Formula  Space group  System  Functional  Result
Cu<sub>2</sub>CdSnTe<sub>4</sub>  I-42m  N-on-Te substitution, growth conditions giving the lowest defect formation energy  r²SCAN+rVV10 with HSE06 band edges  formation energy at the VBM for charge state 0 3.31 eV; formation energy at the VBM for charge state -1 3.34 eV
BiSe<sub>2</sub>  C2/m  Cl-on-Se substitution, Wyckoff 4i, x = 0.31, y = 0, z = 0.38, growth conditions giving the defect its lowest formation energy  r²SCAN+rVV10 with HSE06 band edges  formation energy at the VBM for charge state +1 -0.24 eV; formation energy at the VBM for charge state 0 0.54 eV
2H-BaNiO3  -  C replacing O, in the growth that favours it most  r²SCAN with HSE06 band edges  formation energy at the VBM for charge state +2 4.47 eV; formation energy at the VBM for charge state +1 3.49 eV
AgAlSeS  Cc  S on the Al site, growth conditions giving the lowest defect formation energy  r²SCAN with HSE06 band edges  formation energy at the VBM for charge state +2 2.72 eV; formation energy at the VBM for charge state +1 2.37 eV; formation energy at the VBM for charge state 0 2.95 eV; formation energy at the VBM for charge state -1 4.15 eV; formation energy at the VBM for charge state -2 5.94 eV; formation energy at the VBM for charge state -3 8.28 eV